{"formula": "BaCa4Te5", "sg": "P63/mmc", "case": "neutral Te vacancy, Te-rich", "xc": "r2SCAN+rVV10", "formation energy E_f [eV]": 4.59}
{"formula": "lithium tantalum tungsten sulfide LiTaW3S8", "sg": "P6_3/mmc, hexagonal", "xc": "DFT (r2SCAN)", "shear modulus of elasticity [GPa]": 37, "E [GPa]": 90}
{"formula": "LaFe9Si4", "sg": "I4/mcm", "case": "(114) surface", "xc": "DFT (r2SCAN)", "surface energy σ [J m-2]": 1.92}
{"formula": "ordered Ba0.5Sr0.5ThSc2PtGeN", "sg": "Pmma, orthorhombic", "xc": "DFT (r2SCAN)", "magnetic moment per atom [μ_B/atom]": 0.00}
{"formula": "yttrium platinum arsenide YPtAs", "sg": "P-6m2, hexagonal", "xc": "DFT (r2SCAN)", "volume [Å³/atom]": 20.3}
{"formula": "Mn-Pd-Bi compound MnPd6Bi", "sg": "R-3m, rhombohedral", "xc": "a learned potential, on a structure that the potential relaxed and DFT didn't", "volume of the MLFF-optimized structure without DFT optimization [Å³/atom]": 15.58, "MLFF formation energy E_form of the MLFF-optimised structure without DFT re-optimisation [eV per atom]": -0.323, "energy relative to competing phases from a machine-learning potential, on a geometry optimized with the potential but not with DFT [meV atom⁻¹]": 2}
{"formula": "Al8O7Cl8", "sg": "Pmm2, orthorhombic", "xc": "r2SCAN+rVV10", "density ρ [g/cm3]": 2.90, "formation energy with respect to competing phases [meV atom⁻¹]": 74, "cohesive energy [eV per atom]": 5.12}
{"formula": "Be2GaPN4", "sg": "Pmn2_1, orthorhombic", "xc": "an optimally tuned hybrid with spin-orbit coupling", "calculated energy band gap [eV]": 6.92}